{"compound": "am-SiO2 with a surface OH concentration of 4.1 per nm²", "system": "Hf atom (bonded to 4 O, and to O of the surface) of intact adsorbed Hf(OiPr)4, coverage 0.34 per nm²", "method": "HSE06 ΔSCF on r²SCAN+rVV10 geometries", "remark": "its lab check passed, but had no case like this; one small patch, and a learned potential made the glass; the surface is metastable, as it has a lower form; its calibration, in a metal, may not carry over; at best metastable, as a reacted form is lower; less sure for a transition metal in a compound", "core-level Hf 4f7/2 binding energy (from the vacuum level of the adsorbate-free surface, calibrated to one measured line) [eV]": 21.41}